Simulation summary

detailed balance with unit sticking on r2SCAN+rVV10//rev-vdW-DF2 run on N2H4 adsorbed on the Ru(10-15) surface (remark: the same calculation in rev-vdW-DF2 missed its lab check on binding energies) finished: log10 of the desorption rate constant in s⁻¹ (200 °C) = -6.2, log10 of the desorption rate constant in s⁻¹ (300 °C) = -2.2, log10 of the desorption rate constant in s⁻¹ (400 °C) = 0.5
detailed balance with unit sticking on RPBE//rev-vdW-DF2 run on AlH(N(CH3)2)2 adsorbed on Al/Co-terminated CoAl(110) (remark: the same calculation in rev-vdW-DF2 missed its lab check on binding energies; some starts fell apart, so it may be short-lived) finished: log10 of the desorption rate constant in s⁻¹ (200 °C) = 0.7, log10 of the desorption rate constant in s⁻¹ (300 °C) = 3.9, log10 of the desorption rate constant in s⁻¹ (400 °C) = 6.1
detailed balance with unit sticking on optB88-vdW//rev-vdW-DF2 run on Ni(iPr-dad)2 adsorbed on Ni/Si-terminated NiSi(111), iPr-dad: 1,4-diisopropyl-1,4-diazabutadiene (remark: the same calculation in rev-vdW-DF2 missed its lab check on binding energies) finished: log10 of the desorption rate constant in s⁻¹ (200 °C) = -0.7, log10 of the desorption rate constant in s⁻¹ (300 °C) = 3.0, log10 of the desorption rate constant in s⁻¹ (400 °C) = 5.5
detailed balance with unit sticking on RPBE//rev-vdW-DF2 run on SiI4* on Si-terminated TiSi(210) (cell axes b < c < a) (remark: the same calculation in rev-vdW-DF2 missed its lab check on binding energies; an adsorbate has partly split; some starts fell apart, so it may be short-lived) finished: log10 of the desorption rate constant in s⁻¹ (200 °C) = 8.4, log10 of the desorption rate constant in s⁻¹ (300 °C) = 9.7, log10 of the desorption rate constant in s⁻¹ (400 °C) = 10.6
detailed balance with unit sticking on rev-vdW-DF2 run on Zn(C2H5)2 adsorbed on the Ni(111) surface (remark: this method missed its lab check on binding energies; some starts fell apart, so it may be short-lived) finished: log10 of the desorption rate constant in s⁻¹ (200 °C) = 4.7, log10 of the desorption rate constant in s⁻¹ (300 °C) = 6.7, log10 of the desorption rate constant in s⁻¹ (400 °C) = 8.2
detailed balance with unit sticking on optB88-vdW//rev-vdW-DF2 run on SiI3CH3 adsorbed on the Si-terminated TaSi2(10-12) surface (remark: the same calculation in rev-vdW-DF2 missed its lab check on binding energies) finished: log10 of the desorption rate constant in s⁻¹ (200 °C) = 10.2, log10 of the desorption rate constant in s⁻¹ (300 °C) = 11.4, log10 of the desorption rate constant in s⁻¹ (400 °C) = 12.1
detailed balance with unit sticking on rev-vdW-DF2 run on CH2CHCHCH2 adsorbed on N/Ti-terminated TiN(100) (remark: this method missed its lab check on binding energies) finished: log10 of the desorption rate constant in s⁻¹ (200 °C) = 6.4, log10 of the desorption rate constant in s⁻¹ (300 °C) = 8.4, log10 of the desorption rate constant in s⁻¹ (400 °C) = 9.7
detailed balance with unit sticking on optB88-vdW//rev-vdW-DF2 run on Ir(C2H4)2Cp adsorbed on Al/Ir-terminated IrAl(110) (remark: the same calculation in rev-vdW-DF2 missed its lab check on binding energies) finished: log10 of the desorption rate constant in s⁻¹ (200 °C) = 10.5, log10 of the desorption rate constant in s⁻¹ (300 °C) = 11.7, log10 of the desorption rate constant in s⁻¹ (400 °C) = 12.4